1. Cr5S8(31-2) slab [No. 12]: r2SCAN meta-GGA specific surface energy 0.70 J/m^2
2. RhTiAs(210) slab [No. 62]: r2SCAN meta-GGA specific surface energy 1.43 J/m^2
3. ceria (CeO2) [No. 225], (331)-oriented surface: r2SCAN meta-GGA specific surface energy 1.09 J/m^2; vs experiment: CeO2 (Fm-3m): mean surface energy = 1.16 J/m² (surface enthalpy, anhydrous surface, averaged over facets, calorimetry on nanoparticles)
4. CsSbS2(10-2) slab [No. 14]: r2SCAN meta-GGA specific surface energy 0.17 J/m^2
5. B2 ZnZr(221) slab: r2SCAN meta-GGA specific surface energy 1.97 J/m^2
6. TbLiS2(10-17) slab [No. 166]: r2SCAN meta-GGA specific surface energy 0.51 J/m^2
7. PtPdB(100) slab [No. 43]: r2SCAN meta-GGA specific surface energy 1.53 J/m^2
8. NiCoMg(013) slab [No. 74]: r2SCAN meta-GGA specific surface energy 1.83 J/m^2